Task: estimate the ωB97M-V//ωB97X-D3(BJ) result for gaseous Pt(CO)3(PMe3) (name: tricarbonyl(trimethylphosphine)platinum).
Answer: fraction of the vertically ionized orbital outside the occupied free-atom shells 5 % and rms radius of the orbital vacated by ionization without geometry relaxation 2.1 angstrom